Computed values

Compound, Case, Method, Remark, "Surface segregation energy from a substitutional site in bulk Mo, solute left at its as-cleaved site (negative if bound) [eV]"
Bi segregant at the Σ3 (112)[1-10] STGB in bcc Mo, solute coverage of one atom per 0.73 nm², r2SCAN meta-GGA, not checked against measurements, -4.46